Computed values

compound; symmetry; system; expt.; theory; remark; result
Rh4Zr4Zn3Mg; No. 107; -; -; r²SCAN+rVV10; -; volume per atom 16.5 A^3/atom
D019 Ir3Mo; -; -; -; DFT (PBEsol); without LO-TO splitting; highest optical phonon frequency at Γ 223 1/cm
RuRhGa2; P4/mmm; -; -; DFT (r2SCAN); -; volume per atom 13.5 A^3/atom
Y2NiZnSi2; Pmm2; at 10 GPa; -; DFT (r2SCAN); doubtful: the cell's symmetry or starting geometry may have kept it from a lower structure; average DOS within approximately ±0.2 eV of the Fermi level 0.554 states/eV per atom
MgLiKTe2; No. 119; -; -; PET-OMAD-S (machine-learned potential); -; volume per atom 29.9 A^3/atom
HgZn3S2Se2; Pm; +3% uniaxial strain along [100]; -; DFT (PBEsol); -; volume per atom 22.5 A^3/atom
NaKCs4At6; No. 12; -; -; hybrid DFT (HSE06); -; "density 4.573 g/cm^3; mean nearest-neighbour (NN) spacing 3.740 Å; length of lattice vector a 28.40 Å; lattice parameter b 5.379 Å; c lattice constant 9.323 Å; lattice angle β of the conventional cell 109.1 deg"
CdCaTe2; P4/mmm; -; -; HISS; -; calculated Eg 0.00 eV
AlInCu2OSe3; No. 1; -; -; r²SCANh; -; volume per atom 19.8 A^3/atom
MnCuGa; P63/mmc; +1.6% biaxial strain in the (11-20) plane; -; DFT (PBEsol); without LO-TO splitting; highest optical phonon frequency at Γ 268 1/cm
BaCa2Sb2; P-3m1; -; -; DFT (PBEsol); -; total (electronic + ionic) dielectric constant 14.6
MoVS3Se; No. 1; -; -; rVV10; -; volume per atom 18.7 A^3/atom
AuCs2Br; No. 166; lattice fixed to that of Cs2AuCl; -; hybrid DFT (HSE06); -; calculated Eg (direct) 3.725 eV
Hf2BSe; No. 160; lattice fixed to that of Hf2CSe; -; DFT (PBEsol); -; bulk resistivity at room temperature 29.0 μΩ·cm
TiNiSi4; P4/mmm; -1.6% biaxial strain in the (100) plane; -; SevenNet-0 (machine-learned potential); -; volume per atom 15.0 A^3/atom
W2Cr; No. 12; -; -; PBEsol+DMFT; -; "largest long-lived d-shell local moment in the paramagnetic state 0.146 Bohr magnetons; largest instantaneous d-electron local moment 1.894 Bohr magnetons; m*/m_band 1.131"
CaYB2O6; R-3; -; -; DFT (r2SCAN); -; "density 3.334 g/cm^3; mean nearest-neighbour (NN) spacing 1.558 Å; length of lattice vector a 5.008 Å; c lattice constant 16.97 Å; ⟨d⟩ from the Ca site to its 6 NNs 2.367 Å"
tetragonal Cu3AsS4; -; -; Cu3AsS4 (phase not stated): formation enthalpy = -172.2 kJ/mol (298 K, EMF); PET-OMAD-S (machine-learned potential); -; E_f -0.24 eV/atom
nitrogen; No. 15; pressurized to 4 GPa; -; rVV10; -; volume per atom 14.3 A^3/atom
CaCdOS; P63mc; -; -; DFT (PBEsol); -; CBM effective mass 0.25 m_0
Al4NPAs2; No. 111; +2% biaxial (001) strain at constant perpendicular cell length; -; DFT (r2SCAN); -; softest optical mode frequency at q = 0 (negative if unstable) 123.7 1/cm
ZnCuSr2; No. 160; lattice fixed to that of Ba2CuZn; -; rVV10+SOC; -; average DOS within approximately ±0.2 eV of the Fermi level 0.683 states/eV per atom
AlIn3P4; No. 160; shear strain of +0.75% between the [11-20] and [0001] directions; -; DFT (PBEsol); -; softest optical mode frequency at q = 0 (negative if unstable) 44.32 1/cm
CdBe3Te4; No. 215; lattice fixed to that of Be3ZnTe4; -; DFT (PBEsol); -; softest optical mode frequency at q = 0 (negative if unstable) 58.89 1/cm